Compound & Symmetry & Case & Functional & Remark & Result \\
\hline
C15 HfNi2 & Fd-3m & - & DFT-PBEsol & - & average DOS within approximately ±0.2 eV of the Fermi level 0.647 states/eV per atom \\
Cu3Rh & P63/mmc & - & SG4 & - & average DOS within approximately ±0.2 eV of the Fermi level 0.850 states/eV per atom \\
delafossite RhPdO₂ & - & ε_[0001] = -0.8%, uniaxial & DFT-PBEsol & - & average DOS within approximately ±0.2 eV of the Fermi level 0.164 states/eV per atom; average Fermi velocity 5.351 10⁵ m/s; strain-induced change in total energy 0.702 meV atom⁻¹; σ (uniaxial, tension positive) -2.317 GPa \\
In & I4/mmm & ε_[001] = +1%, uniaxial & DFT-PBEsol & - & average DOS within approximately ±0.2 eV of the Fermi level 0.408 states/eV per atom; average Fermi velocity 15.91 10⁵ m/s \\
Mn₄CoAl₅ & P4/mmm & - & SOGGA11 & - & average DOS within approximately ±0.2 eV of the Fermi level 0.508 states/eV per atom; spin polarization ratio near the Fermi energy -26.50 %; largest local spin magnetic moment μ_spin 2.274 Bohr magnetons \\
Ta₂B & I4/mcm & +4.5% biaxial strain in (001), no Poisson relaxation & DFT-PBEsol & - & average DOS within approximately ±0.2 eV of the Fermi level 0.518 states/eV per atom; strain-induced change in total energy 93.61 meV atom⁻¹; mean in-plane stress (negative in compression) 23.05 GPa \\
ZrIrNiSn & R3m & uniaxial ε_[11-20] = +2.4%, ε⊥ = 0 & DFT-HSE06 & - & average DOS within approximately ±0.2 eV of the Fermi level 0.514 states/eV per atom; average Fermi velocity 4.686 10⁵ m/s \\
Rh8Ge & I4/mmm & - & r²SCAN+rVV10 & - & average DOS within approximately ±0.2 eV of the Fermi level 1.435 states/eV per atom \\
SrCd₅ & F-43m & - & MS-PBEl & - & average DOS within approximately ±0.2 eV of the Fermi level 0.402 states/eV per atom \\
Pb2Si7C & R3m & on the lattice of Sn2Si7C & DFT-r2SCAN & - & average DOS within approximately ±0.2 eV of the Fermi level 0.129 states/eV per atom \\
CaYIr₂Ga & Imm2 & - & HISS & - & average DOS within approximately ±0.2 eV of the Fermi level 0.383 states/eV per atom \\
Cu₅Zn₄Sn & P4/mmm & - & DFT-r2SCAN & - & average DOS within approximately ±0.2 eV of the Fermi level 0.262 states/eV per atom \\
Ba₂Ni₃O₅ & Cmmm & - & DFT-PBEsol & - & average DOS within approximately ±0.2 eV of the Fermi level 0.742 states/eV per atom; spin polarization ratio near the Fermi energy -40.55 %; largest local spin magnetic moment μ_spin 0.261 Bohr magnetons \\
WMo₂Ni & R-3m & at the lattice parameters of NbMo₂Ni & r²SCAN+rVV10 & - & average DOS within approximately ±0.2 eV of the Fermi level 0.902 states/eV per atom; average Fermi velocity 4.310 10⁵ m/s \\
Y₃CuAg₂Al₃ & P-62m & - & SCAN & - & average DOS within approximately ±0.2 eV of the Fermi level 0.489 states/eV per atom \\
Hf₅Fe₄Ge & P4/mmm & - & DFT (LDA) & - & average DOS within approximately ±0.2 eV of the Fermi level 0.480 states/eV per atom \\
TiMoAs2 & Pmc21 & +2% uniaxial strain along [001] & SOGGA & - & average DOS within approximately ±0.2 eV of the Fermi level 0.445 states/eV per atom; strain-induced change in total energy 3.503 meV atom⁻¹; σ (uniaxial, tension positive) 3.462 GPa \\
HfPd & P4/nmm & - & rev-vdW-DF2 & - & average DOS within approximately ±0.2 eV of the Fermi level 0.820 states/eV per atom; average Fermi velocity 2.698 10⁵ m/s \\
Hf5ZrGa2O2 & Amm2 & - & DFT-PBEsol & - & average DOS within approximately ±0.2 eV of the Fermi level 0.491 states/eV per atom \\
Ta₆W & R-3 & - & DFT-r2SCAN & - & average DOS within approximately ±0.2 eV of the Fermi level 1.090 states/eV per atom \\
W₂RuPd₂Si₄ & P3m1 & at the lattice parameters of W₂RuNi₂Si₄ & DFT (LDA) & - & average DOS within approximately ±0.2 eV of the Fermi level 0.408 states/eV per atom \\
HfTa₄C₃N & Cm & ε_[100] = +1%, uniaxial & TPSS & - & average DOS within approximately ±0.2 eV of the Fermi level 0.431 states/eV per atom \\
Nb5Pb & Cmmm & - & DFT-r2SCAN & - & average DOS within approximately ±0.2 eV of the Fermi level 0.794 states/eV per atom \\
YCo₂In & P6₃/mmc & - & PBEsol+SOC & - & average DOS within approximately ±0.2 eV of the Fermi level 1.234 states/eV per atom; largest local spin magnetic moment μ_spin 1.045 Bohr magnetons; maximum absolute site-resolved orbital moment m_orb 0.042 Bohr magnetons \\
Cs₂CuNiCl₆ & P-3m1 & at the lattice parameters of Rb₂CuNiCl₆ & TM & - & average DOS within approximately ±0.2 eV of the Fermi level 0.491 states/eV per atom; spin polarization ratio near the Fermi energy -99.01 %; largest local spin magnetic moment μ_spin 1.531 Bohr magnetons \\
TaP & Cmcm & - & SCAN & - & average DOS within approximately ±0.2 eV of the Fermi level 0.383 states/eV per atom; average Fermi velocity 5.658 10⁵ m/s \\
CdY₂Cu₂ & P4/mbm & - & DFT-HSE06 & - & average DOS within approximately ±0.2 eV of the Fermi level 0.735 states/eV per atom \\
Rh₂CoSe₆ & C2/m & - & DFT-r2SCAN & - & average DOS within approximately ±0.2 eV of the Fermi level 0.274 states/eV per atom \\
Ag₈Ge & I4/mmm & - & DFT-PBEsol & doubtful & average DOS within approximately ±0.2 eV of the Fermi level 0.245 states/eV per atom \\
SrCo₂SiGe & I4mm & at the lattice parameters of SrRh₂SiGe & DFT-HSE06 & doubtful: the cell isn't fully relaxed & average DOS within approximately ±0.2 eV of the Fermi level 0.388 states/eV per atom; spin polarization ratio near the Fermi energy -11.24 %; largest local spin magnetic moment μ_spin 1.770 Bohr magnetons \\
Rh3Pb2S2 & R-3m & -0.8% biaxial strain in the (0001) plane & TPSS & - & average DOS within approximately ±0.2 eV of the Fermi level 0.512 states/eV per atom \\
PuSi & Fm-3m & - & DFT-PBEsol & not the ground state; doubtful & average DOS within approximately ±0.2 eV of the Fermi level 4.250 states/eV per atom \\